DD-r²SCAN + one-dimensional multiphonon theory with HSE06 coupling predicts that F on O's site next to interstitial H in monoclinic HfO2 in P21/c (on the O site with 3 Hf neighbours at a mean 2.08 Å, net spin 1 μB at charge -1 and 0 μB at charge -2, in a metastable form at charge -2) (remark: one charge is never the lowest (negative U); such values missed their lab check badly, and real capture can be far faster) has a direct NMP electron capture cross section, 300 K, charge state -1 of 3.6e-17 cm².

HISS + one-dimensional multiphonon theory with HSE06 coupling gives Ag incorporated on the Ga sublattice in hexagonal GaN (spin magnetic moments of 1 and 0 μB in charge states -1 and -2, respectively, metastable in charge state -1) (remark: from an extrapolated curve; other routes probably dominate; depends on where the coupling is taken; such values missed their lab check badly, and real capture can be far faster) a σ_p (direct multiphonon, 300 K, q = -2) of 6.3e-23 cm².

DD-r²SCAN + one-dimensional multiphonon theory with HSE06 coupling gives Sb incorporated on the Ga sublattice in InGaZnO₄ in P2/m (no cation disorder, net spin moment per supercell 1 μB in charge state +1 and 0 μB in charge state 0) (remark: one charge is never the lowest (negative U); near or past the s-wave limit, so it only shows fast capture; such values missed their lab check badly, and real capture can be far faster) a direct NMP electron capture cross section, 300 K, charge state +1 of 3.3e-12 cm².

HSE06 + one-dimensional multiphonon theory predicts that a H interstitial in zinc-blende SiGe (ordered compound, not a random alloy, M_tot(q = +1) = 0 μB, M_tot(q = 0) = 1 μB, q = 0 in a local, not global, energy minimum) (remark: one charge is never the lowest (negative U); from an extrapolated curve; other routes probably dominate; such values missed their lab check badly, and real capture can be far faster) has a direct NMP electron capture cross section, 300 K, charge state +1 of 2.9e-15 cm², a direct NMP electron capture cross section, 150 K, charge state +1 of 1.1e-15 cm², a direct NMP electron capture cross section, 450 K, charge state +1 of 6.1e-15 cm², a direct multiphonon electron capture coefficient at 300 K for the defect in charge state +1 of 5.9e-08 cm³/s and a local Arrhenius activation energy of the electron-capture cross-section σ_n at about 300 K, trap charge +1 before capture of 0.05 eV.

HSE06 + one-dimensional multiphonon theory predicts that Te incorporated on the O sublattice in beta-Ga₂O₃ in C2/m (at the O site with 3 Ga neighbors (average distance 1.91 Å), spin moment 0 μB in the +2 charge state and 1 μB in the +1 charge state) (remark: a lower electronic state was found; one charge is never the lowest (negative U); one vibration describes it poorly; from an extrapolated curve; other routes probably dominate; such values missed their lab check badly, and real capture can be far faster) has a direct NMP electron capture cross section, 300 K, charge state +2 of 3.3e-15 cm², a direct NMP electron capture cross section, 150 K, charge state +2 of 7e-15 cm², a direct NMP electron capture cross section, 450 K, charge state +2 of 2e-15 cm², a direct multiphonon electron capture coefficient at 300 K for the defect in charge state +2 of 7.4e-08 cm³/s and a local Arrhenius activation energy of the electron-capture cross-section σ_n at about 300 K, trap charge +2 before capture of -0.03 eV.

HISS + one-dimensional multiphonon theory with HSE06 coupling predicts that As incorporated on the Si sublattice neighboring a missing O atom in low quartz (SiO₂) (μ_tot(q = 0) = 1 μB, μ_tot(q = -1) = 0 μB) (remark: depends on where the coupling is taken; such values missed their lab check badly, and real capture can be far faster) has a direct NMP electron capture cross section, 300 K, charge state 0 of 6.3e-16 cm².

HISS + one-dimensional multiphonon theory with HSE06 coupling gives S on a lattice site neighboring a C interstitial in Si-I (μ_tot(q = +1) = 1 μB, μ_tot(q = 0) = 0 μB) (remark: the same atoms are lower as another defect; such values missed their lab check badly, and real capture can be far faster) a σ_p (direct multiphonon, 300 K, q = 0) of 2.7e-15 cm².

HISS + one-dimensional multiphonon theory with HSE06 coupling predicts that an Au interstitial in 4H-SiC in P6₃mc (spin magnetic moments of 1 and 0 μB in charge states +2 and +1, respectively, metastable in charge state +1) (remark: depends on where the coupling is taken; such values missed their lab check badly, and real capture can be far faster) has a σ_p (direct multiphonon, 300 K, q = +1) of 2.5e-18 cm².